| Formula | Symmetry | System | Functional | Remark | Substitution energy [eV] |
|---|---|---|---|---|---|
| Li2BaSiSSe3 | Cm | Sb substituting for Se (site 1 of 2), 1 in 12 | r2SCAN | - | 3.02 |
| Ga6AsSb5 | R3 | Al substituting for Ga (site 4 of 4), 1 in 12 | r2SCAN+rVV10 | - | -0.03 |
| Au3Cu | Pm-3m | Ta substituting for Cu, 1 in 8 | optPBE-vdW | doubtful: it includes the strain energy of another functional's geometry | 0.77 |
| Li2Ba2SbBi | P-6m2 | Se substituting for Bi, 1 in 4 | MACE-MPA-0 (machine-learned potential) | - | -1.43 |
| Nb5WC2N4 | P3m1 | B substituting for N (site 4 of 4), 1 in 16 | PBEsol | - | 3.52 |
| Be6NiZn | R-3m, #166 | substitutional Al impurity at the Be site (next to 10 Be, 1 Ni and 3 Zn), 1 in 24 | r2SCAN+rVV10 | doubtful | 0.60 |
| orthorhombic magnesium germanium nitride | - | substitutional Be impurity at the Ge site, 1 in 8 | PBEsol | - | 3.01 |
| Hf2CuAs4 | P-4m2, #115 | substitutional Zn impurity at the Cu site, 1 in 4 | r2SCAN+rVV10 | doubtful: it includes the strain energy of another functional's geometry | 0.25 |
| Mn2FeGe | P4/mmm | Ti substituting for Mn, 1 in 16 | PBEsol | - | -0.63 |
| Zr4BTe4 | C2/m | Se substituting for Te (4-fold site), 1 in 12 | optPBE-vdW | doubtful: it includes the strain energy of another functional's geometry | -0.77 |
| Ti8Al3 | C2/m, #12 | substitutional In impurity at the Al site (next to 12 Ti), 1 in 9 | r2SCAN+D3(BJ)-ATM | - | 0.32 |
| Pt | I4/mmm | Y substituting for Pt, 1 in 36 | HSE06 | - | -4.25 |
| NbFeRh6 | P4/mmm, #123 | substitutional Ni impurity at the Fe site, 1 in 4 | r2SCAN | - | 0.84 |
| Ta5NbC6 | P-3m1, #164 | substitutional Mo impurity at the Nb site, 1 in 4 | HSE06 | - | 1.73 |
| CsCl-type ruthenium monosilicide | Pm-3m, #221 | substitutional In impurity at the Ru site, 1 in 16 | MACE-MPA-0 (machine-learned potential) | - | 4.79 |
| Zr3S2Se4 | - | substitutional Bi impurity at the Se site (site 1 of 2) in a sheet, 1 in 12 | PET-OMAD-S (machine-learned potential) | - | 2.69 |
| double perovskite Sr2AlTaO6 | Fm-3m | Lu substituting for Sr, 1 in 8 | PBEsol | - | 1.85 |
| Na3CrH6 | R-3, #148 | substitutional Zn impurity at the Cr site, 1 in 7 | LDA | doubtful: it includes the strain energy of another functional's geometry | 2.01 |
| HfSnS2Se2 | C2/m, #12 | substitutional P impurity at the S site (next to 3 Sn), 1 in 8 | rVV10 | doubtful: it relaxed to a cell whose proportions differ from the given one's by over 8% | 2.01 |
| Rb2Li2ThO4 | C2/m | N substituting for O (4-fold site), 1 in 16 | HSE06 | doubtful: it includes the strain energy of another functional's geometry | 5.43 |
| Ni2GaO4 | I41/amd, #141 | substitutional Co impurity at the Ni site, 1 in 8 | r2SCAN+rVV10 | doubtful: it includes the strain energy of another functional's geometry | -0.79 |
| double perovskite Ca2AlTaO6 | - | substitutional S impurity at the O site (site 1 of 3), 1 in 24 | PBEsol | - | 4.74 |
| WMoS2Te2 | Pm, #6 | substitutional P impurity at the Te site (site 2 of 4), 1 in 8 | PET-OMat-S (machine-learned potential) | doubtful: it includes the strain energy of another functional's geometry | 0.36 |
| Mg3CdZn2S6 | R3m | O substituting for S (site 5 of 6), 1 in 18 | SevenNet-l3i5 (machine-learned potential) | - | -0.94 |